Simulation summary

When the gas-phase dissociation BH2(NCO)⁺ → BH(NCO) + H⁺ is calculated with ωB97M-V//ωB97X-D3(BJ) (remark: not checked against measurements), the dissociation energy at 0 K is 7.26 eV. We ran optB86b-vdW on R-stacked bilayer H-MoTe₂ along the AbA BcB → AbA CaC sliding path (εxx = εyy = -1%, atomic planes listed from the bottom, A/B/C for anions and a/b/c for cations) (remark: not checked against measurements; sensitive to the choice of valence shells) and found that its binding energy between the layers is 24.80 meV Å⁻², its E_barrier for interlayer sliding is 20.87 meV per unit cell, its interlayer sliding barrier per unit area is 1.986 meV Å⁻² and its maximum interlayer shear stress is 501 MPa. When Sc-doped monoclinic Hf₀.₅Zr₀.₅O₂ (P21/c) with Sc on 6.25% of cation sites and charge-compensating vacancies on 1.56% of O sites (epitaxially strained to the (111) plane of the polar phase at +3% biaxial strain, in its own lowest-energy orientation, single Hf₁₅Zr₁₅Sc₂O₆₃ SQS) is calculated with DFT-PBEsol (remark: not checked against measurements), the energy difference from the polar Pca2_1 film, E − E_film(Pca2_1) is -51.1 meV per formula unit. When a surface Ti atom (bonded to 5 N, and to O of the adsorbate; 0.1 Å below the adsorbate-free surface's top heavy atom) beside intact adsorbed EtOH on pristine TiN (100) facet (θ = 0.86 nm⁻²) is calculated with PBEsol ΔSCF on r²SCAN+rVV10 geometries (remark: its lab check passed, but had no case like this; its calibration, in a metal, may not carry over), the titanium 2p3/2 electron binding energy below the Fermi level after calibration against a single experimental peak is 454.89 eV. When gaseous AlCl(NHtBu)⁺ (rearranged, cation of: (tert-butylamido)chloroaluminium) is calculated with ωB97M-V//ωB97X-D3(BJ), the spin multiplicity of the ground state is 1. We ran r²SCAN+rVV10//rev-vdW-DF2 on CCHCHCHC(C)CHC* → CCHC(C)CHCHCC* + H* on Ru(0001) (remark: the same calculation in rev-vdW-DF2 missed its lab check) and found that its barrier height from the adsorbed reactant to the transition state is 1.41 eV. We ran r²SCAN+rVV10 on SiH3(NMe2) adsorbed on bare Cu2O(111) (molecular adsorption, coverage 0.81 nm⁻²) (remark: at best metastable, as a reacted form is lower in r2SCAN+rVV10) and found that its Bader charge on the adsorbate (net, positive for electron loss) is 0.12 e and its vacuum level shift upon adsorption is -0.89 eV. When an O atom (neighbours Ga at 1.81 Å (which has 3 O), Ga at 1.89 Å (4 O), Ga at 1.97 Å (6 O); 2.83 Å from the defect) at an O vacancy (charge 0; the missing O was bonded to 3 Ga; nearest metals Ga at 1.3 Å, Ga at 1.8 Å, Ga at 1.9 Å, Ga at 3.2 Å and Ga at 3.4 Å) in amorphous Ga₂O₃ is calculated with HSE06 ΔSCF on r²SCAN geometries (remark: not checked against measurements; a learned potential made the glass; includes a lasting rearrangement of the glass), the core-electron binding energy shift ΔCEBE of O 1s from the O mean in the defect-free film is -0.45 eV. When Pd₂Sn (space group Pnma) (r²SCAN meta-GGA geometry, axes labelled c, a, b from longest to shortest) is calculated with r²SCAN + Boltzmann transport with a constant mean free path (remark: not checked against measurements), the transverse orbital magnetoresistance ratio averaged over three axes for field times mean free path of 100 T nm is 2.1 %, the transverse orbital magnetoresistance ratio averaged over three axes for field times mean free path of 1000 T nm is 38 %, the orbital Δρ∥/ρ0 averaged over three axes at Bℓ = 100 T·nm is 1.5 % and the orbital Δρ∥/ρ0 averaged over three axes at Bℓ = 1000 T·nm is 26 %. When the gas-phase dissociative electron attachment e⁻ + iPrOH → (CH3)2COH + H⁻ (parent molecule: isopropanol) is calculated with B2GP-PLYP-D3(BJ)//ωB97X-D3(BJ) (remark: not checked against measurements), the thermodynamic threshold energy at 0 K is 3.36 eV. We ran DFT-r2SCAN on a Zn atom (neighbours O at 1.92, 1.94, 2.01 and 2.04 Å; nearest metal Ga at 3.24 Å; 2.35 Å from the defect) at an O vacancy (charge +2; the missing O was bonded to 1 In, 1 Ga and 2 Zn; nearest metals Zn at 2.2 Å, Zn at 2.4 Å, In at 2.4 Å, Ga at 3.0 Å and In at 3.6 Å) in amorphous InGaZnO₄ (remark: not checked against measurements; a learned potential made the glass; includes a lasting rearrangement of the glass; without the cell's charged background, about 0.2 eV higher per unit of positive charge; with the core hole its sign may differ) and found that its Zn 1s BE shift (initial state only) vs. mean Zn BE of the defect-free film is -0.22 eV and its Zn 1s binding energy shift in the initial-state approximation, relative to the same atom without the defect is -0.47 eV. We ran DFT-HSE06 on an O atom (bonded to 1 C at 1.21 Å; bonded to the added C; 3.4 Å into the amorphous SiO2 from the interface at the C face (000-1) of 4H-SiC) at interstitial C (charge 0; 2.2 Å into the amorphous SiO2 from the interface at the C face (000-1) of 4H-SiC) in a stack of 4H-SiC slab with SiO₂-covered polar surfaces (remark: one small model of the interface; atoms move off their sites) and found that its q_IAO(O) in the ground state is -0.36 e. We ran one-shot HSE06 on r²SCAN+rVV10 orbitals and geometries on the 6-cation-layer unsupported (112) slab of anatase TiO₂ (space group I41/amd) (29 Å² surface cell, 1 HF added to each of the top and bottom faces) (remark: not checked against measurements; sensitive to the arrangement of H; one-shot gaps come out too wide in this compound; the k-mesh can miss a band edge) and found that its electron affinity averaged over both surfaces is 4.69 eV and its computed energy band gap (counting any surface states) is 4.27 eV. When the point defect Pᵢ in AlAs is calculated with DFT-r2SCAN (remark: the spin is unsure; a lower state may be missing; the guest may have taken a host atom's site), the number of unpaired electrons per defect of charge +1 is 0.0. When 2H-MoSe₂:Ta (P63/mmc, [Ta] = 3.2×10²⁰ cm⁻³, 2% of Mo sites) (bulk layered material, neutral dopants in a periodic supercell, r2SCAN+rVV10 lattice constants of the pristine host) is calculated with r²SCAN on r²SCAN+rVV10 geometries (remark: not checked against measurements), the spin–orbit coupling (SOC) contribution to the depth of EF below the valence band top for the pure host with rigid bands at the same hole density is 0.001 eV. We ran optB88-vdW//rev-vdW-DF2 on BOH* → OH* + B* on Mo(111) (remark: not checked against measurements) and found that its energy of reaction with all species adsorbed separately is -0.04 eV.